Computed values

According to DFT (LDA), YGe₂ (P6/mmm) has a N(E) within ~0.2 eV of E_F of 0.449 states/eV per atom and an average Fermi velocity of 7.229 10⁵ m/s. According to SOGGA, ordered InP₀.₆As₀.₄ (I4̄m2) (remark: doubtful: the gap is so narrow that the bands may be inverted) has an average electron effective mass of 0.02 m0.